Computed values

Ba2LaSnS5 (Cmc2_1), conduction electrons by HSE06+SOC => thermoelectric power (TEP) at 300 K with doping of 1e+18 per cubic centimetre 2 μV/K, thermoelectric power (TEP) at 300 K with doping of 1e+19 per cubic centimetre 2 μV/K
Ba3SrMo4O16 (P1), conduction electrons by HSE06+SOC => thermoelectric power (TEP) at 300 K with doping of 1e+21 per cubic centimetre -79 μV/K
BaAl2Se4 (Cccm), conduction electrons by HSE06+SOC => thermoelectric power (TEP) at 300 K with doping of 1e+21 per cubic centimetre -44 μV/K
Ba3B6O11F2 (P21), electrons by HSE06+SOC => thermoelectric power (TEP) at 300 K with doping of 1e+21 per cubic centimetre -15 μV/K